Simulation summary

* Zn2CdMgTe4 in P3m1: WC enthalpy of formation -0.4 eV atom⁻¹
* Sb3Al3N2As4 in P3m1: PBEsol enthalpy of formation 0.1 eV atom⁻¹